DFT results

compound & case & method & remark & segregation energy at the most stable site, relative to a substitutional site in bulk HfO$_2$ (negative = favorable segregation) [eV] \\
\hline
N substituting for O at the (110) twin boundary in monoclinic HfO$_2$ & charge state -1, one solute atom per 1.15 nm² & HSE06 & not checked against measurements; no finite-size charge correction & -0.05 \\